Computed values

With GGA-PBEsol, we obtain for Ag4V (space group #12) a mean distance from the Ag site to its 12 nearest neighbours of 2.847 Å. Calculations on Ag3Ti2 (space group #12) with r²SCAN yield a mean distance from the Ag site to its 12 nearest neighbours of 2.897 Å.